Within DFT (r2SCAN), Ba2PmBiO6 [C2/m] (remark: 4f levels left out) is found to have an energy above hull of 0.0 meV/atom, a density of 7.27 g/cm³ and a formation energy with spin-orbit coupling of -2.567 eV/atom.
Within r2SCAN+rVV10, TaOBr2Cl [C2/m] is found to have an energy above hull of 2 meV/atom, a cohesive energy of 4.89 eV/atom, a density of 5.28 g/cm³ and a formation energy with spin-orbit coupling of -1.790 eV/atom.